Calculated properties

Rh1 S4 Ta1 in Pmn2_1 by r2SCAN + spin-orbit coupling → valence spin splitting 1 meV, conduction spin splitting 0.00 meV, conduction spin splitting coefficient α 0.13 eV Å
Ta3RuAl2C in Fd-3m by r²SCAN → unscreened plasma energy of free electrons 2.45 eV, lowest plasmon 20.19 eV, sunlight absorbed by an opaque piece 44 %, daylight through a 10 nm film 20 %, mean interband ε2 from 800 to 2500 nm 42
Cu2 Ga1 Ir1 Sc4 in R-3m by r²SCAN → mean interband ε2 from 800 to 2500 nm 31
Cr1 O4 Y1 in P2_1/c by r2SCAN+U shifted to the HSE06 gap → refractive index at 589 nm (along b) 2.23, refractive index at 589 nm (perpendicular to the ab plane) 2.26, refractive index at 589 nm (along a) 2.40
Br1 H1 Tl1 in Immm by r2SCAN+rVV10 → band centre from the valence band top (filled shells, Br 4p) -1.66 eV
B4 Ca1 S7 in Pmn2_1 by r²SCAN → gap slope with pressure -71.9 meV/GPa, theoretical gap slope with log volume 4.26 eV, theoretical least direct gap slope with log volume 2.83 eV, hydrostatic bulk modulus 59.3 GPa
Cr1 Mo1 Nb1 W1 in F-43m by r²SCAN → volume 15.2 Å³ per atom
Cl2 Cs2 N2 O6 Pb1 in I4_1/amd by r2SCAN shifted to the HSE06 gap → refractive index at 589 nm (across c) 1.84, refractive index at 589 nm (along c) 1.80